DFT results

DFT (PBEsol) predicts that K2CdSbH in P21/m has a volume of 28.1 Å³ per atom.
AM05 gives the neutral Ni vacancy (VNi) in Co2Fe5Ni in I4/mmm (32-atom simulation cell) a DOS within ~0.4 eV of EF of 0.831 states/eV per atom, a spin polarization P close to the Fermi level of -50.48 %, a cell spin magnetic moment of 68.55 μ_B and a maximum spin magnetic moment on a single atom of 2.701 μ_B.
hybrid DFT (HSE06) gives MgY2Zn4 in C2/m a calculated VBM–CBM gap of 0.00 eV.
DFT (r2SCAN) predicts that In incorporated on the Bi sublattice (InBi) in BiSc4Te3 in I4/mmm (substituted fraction x = 1/4) has a lattice parameter a of 5.909 Å, a unit cell dimension c of 11.83 Å, a ⟨d⟩ from the doped site to its 6 NNs of 2.865 Å and a volume change per atom of -0.300 %.
DFT (PBEsol) predicts that a neutral vanadium-on-I antisite defect (next to 1 Cd and 2 V) in a sheet of CdI4V (relative to the pure elements, supercell of 36 atoms) (remark: doubtful) has a formation energy E_f of 4.49 eV.
HSE03 predicts that the (010) surface plane of Cd3Mg2S4Se in Imm2 (8.2 Å thin film) (remark: doubtful: it includes the strain energy of another functional's geometry) has a surface formation energy of 0.44 J/m2.
DFT (r2SCAN) gives Sc substituting for Ti in TiNiCuZn in F-43m (1 in 8) a DOS within ~0.4 eV of EF of 0.659 states/eV per atom.
DFT (r2SCAN) gives Ba2Ag2Al2Ga3Sn in C2 a ΔHf of -0.40 eV atom⁻¹.
PBEsol+DMFT predicts that the neutral W vacancy (VW) (site 1 of 7) in NbTa4W11 in P-4m2 (32-atom simulation cell) has a maximum long-time d-shell magnetic moment in the paramagnetic phase of 0.000 μ_B and a largest instantaneous d-shell magnetic moment of 1.710 μ_B.
hybrid DFT (HSE06) predicts that Ni5GeAs2 in Immm has a calculated VBM–CBM gap of 0.00 eV.
hybrid DFT (HSE06) predicts that a (110) thin film of MgPt2Ta (thickness of about 12 Å, with substitution of the outermost Mg by Zn) has an E_vac − EF of 4.66 eV.
hybrid DFT (HSE06) predicts that Ca substituting for La (11-fold site) in La5Ni5Cu2 in C2/m (1 in 15) has a DOS within ~0.4 eV of EF of 0.524 states/eV per atom.
DFT (PBEsol) gives Pb incorporated on the In sublattice (PbIn) (next to 4 N) in AlIn3N3P in P3m1 (substituted fraction x = 1/12) an energy of substitution of 2.06 eV.
hybrid DFT (HSE06) predicts that the (100) surface plane of AuCu2NiSn2 in C2/m (6.5 Å thin film) has a calculated VBM–CBM gap of 0.00 eV.
hybrid DFT (HSE06) gives Ru substituting for Co (site 6 of 8) in Co4Ni2Cu in P3m1 (12.5% Ru) (remark: doubtful) a cell spin magnetic moment of 17.63 μ_B.
DFT (PBEsol) predicts that the (010) surface plane of AgPt5Zn6 in Cmmm (6.0 Å thin film) has a surface formation energy of 1.73 J/m2.
AM05 predicts that a neutral Sc-on-Hf antisite defect (ScHf) in Co4Hf2ScSi4 in C2/m (relative to the pure elements, supercell of 33 atoms) (remark: doubtful: it includes the strain energy of another functional's geometry) has a formation energy E_f of 0.36 eV.
HSE12 gives a (101) thin film of Au5Co (approx. thickness: 11 Å, orientation: {331} (parent cubic basis)) a calculated VBM–CBM gap of 0.00 eV.
DFT (PBEsol) predicts that Ga incorporated on the Ni sublattice (GaNi) in Nb3NiS6 in P6322 (substituted fraction x = 1/4) has an energy of substitution of 0.01 eV.
hybrid DFT (HSE06) gives Al5W2 in P4/mbm a DOS within ~0.4 eV of EF of 0.343 states/eV per atom.
LDA+U+SOC gives the (11-20) surface plane of CrI6TlV in P312 (3.5 Å thin film) (remark: doubtful: a label or description may not fit the structure that was computed) a calculated VBM–CBM gap of 1.53 eV.
r2SCAN+SOC predicts that Br substituting for Te (next to 3 Ag and 3 Sb) in Ag4GeSb3Te8 in R-3m (1 in 16) has a DOS within ~0.4 eV of EF of 0.257 states/eV per atom.
hybrid DFT (HSE06) gives Sb incorporated on the Ta sublattice (SbTa) in C4MoSi2Ta in P3m1 (substituted fraction x = 1/4) a DOS within ~0.4 eV of EF of 0.237 states/eV per atom.
r2SCAN+D4 gives a neutral Cd vacancy (site 3 of 3) in Cd3Zn4S4Se3 in R3m (42-atom cell, from the pure elements) a formation energy E_f of 3.97 eV.
DFT (PBEsol) predicts that the (11-20) surface of NaIBr2 in P63/mmc (9.2 Å film) has a surface formation energy of 0.09 J/m2.
hybrid DFT (HSE06) gives the (100) surface plane of ordered InP0.6As0.4 in C2 (9.4 Å thin film) an electron affinity of 3.47 eV.
DFT (PBEsol) gives Sc3Zn4Al2 in C2/m a DOS within ~0.2 eV of EF of 0.690 states/eV per atom, a shear modulus (VRH average) of 61.65 GPa, a Hill Young's modulus EH of 149.7 GPa, a Poisson's ratio νH in the Hill approximation of 0.214, a vL (polycrystal) of 5.915 km s⁻¹ and a polycrystalline transverse sound velocity of 3.569 km s⁻¹.
hybrid DFT (HSE06) gives a neutral N interstitial in Ba2Sr2Pd in P4/mmm (30-atom cell, from the pure elements) (remark: doubtful: it includes the strain energy of another functional's geometry) a formation energy E_f of -0.89 eV.
DFT (r2SCAN) gives the (100) surface of Sr2FeMoO6 in I4/m (5.5 Å film) a VBM depth below vacuum of 2.95 eV.
HISS predicts that Zr incorporated on the Hf sublattice (ZrHf) (site 1 of 2) in C5Hf4Nb in C2/m (substituted fraction x = 1/12) has a DOS within ~0.4 eV of EF of 0.143 states/eV per atom.
rVV10 predicts that a two-dimensional crystal of Se4VZr in P2/m (2 layers thick) has a magnetic moment per atom of 0.18 μB per atom.
optPBE-vdW gives the (100) surface plane of BrOPu in P4/nmm (8.1 Å thin film) (remark: doubtful) a calculated VBM–CBM gap of 0.00 eV.